First-principles data

With PW6B95-D3(BJ)//ωB97X-D3(BJ), we obtain for the vapor-phase ligand metathesis of YCl3 with SiH2Cl2 giving YHCl2 and SiHCl3 (remark: not checked against measurements) a 298 K enthalpy of the transition structure for elementary step 1 of 2 on the singlet PES relative to infinitely separated reactants of 28.8 kJ/mol.
Calculations on the gas-phase reaction CoCp2 + Si(OCH3)(OSiH3)3 → Co(CH3O)Cp + Si(OSiH3)3(cyclo[CHCHCHCHCH]) (second reactant: a molecular model of a methoxy group; surface modeled: silica) with PW6B95-D3(BJ)//ωB97X-D3(BJ) (remark: not checked against measurements; another of the model's groups binds in the highest saddle, which may lie too low; spin-contaminated) yield a relative enthalpy of the transition state at 298 K, doublet path, step 2/2, versus separated reactants of 189.5 kJ/mol.
With ωB97M-V//ωB97X-D3(BJ), we obtain for the vapor-phase silylation Pt(acac)2 + SiHCl3 → Pt(SiCl3)(acac) + Hacac (Hacac: acetylacetone (enol), acac: acetylacetonate) (remark: not checked against measurements) a 298 K enthalpy of the transition structure for elementary step 1 of 2 on the singlet PES relative to infinitely separated reactants of 105.3 kJ/mol.
Calculations on the gas-phase silylation Ni(dmap)2 + SiH2Cl2 → Ni(SiHCl2)(dmap) + Hdmap (Hdmap: 1-dimethylamino-2-propanol, dmap: 1-dimethylamino-2-propoxide) with PBE0-D3(BJ)//ωB97X-D3(BJ) (remark: not checked against measurements) yield an enthalpy of the transition state at 298 K relative to the separated reactants for step 2 of 2 on the triplet pathway of 34.0 kJ/mol.